Calculated properties

tetragonal MgMoCo (P4/nmm) was studied in DFT-r2SCAN, where its largest site-resolved magnetic moment equals 1.66 μB, its saturation magnetic polarisation Js equals 0.42 T, its Fermi-level spin polarization magnitude equals 0.00 % and its lowest energy among non-FM spin configurations, referenced to FM equals 6 meV per magnetic atom. tetragonal LaYCo2C2 (P-4m2) (double counting: fixed, bands: pbesol, kelvin: 600) was studied in PBEsol+DMFT at 600 K with a fixed double counting, paramagnetic, where its charge gap of the paramagnetic DMFT solution equals 0.0 eV, its DMFT mass renormalization equals 2.39, its Sommerfeld constant per formula unit calculated within DMFT equals 44.3 mJ/(mol K²), its largest long-time local moment (z component, paramagnetic DMFT) equals 0.71 μB and its largest equal-time local moment ⟨m_z²⟩^(1/2) from dynamical mean-field theory (DMFT) equals 1.56 μB. Within DFT-r2SCAN, a (11-20)-oriented hexagonal La2Mn3Ni4Ga3 surface (P6/mmm) is found to have a surface energy of 1.41 J/m^2. Within DFT-r2SCAN, Cs3Na2Al3TiF18 (R3m) is found to have a mass per unit volume of 3.19 g/cm3 and an atomisation energy per atom of 4.88 eV per atom.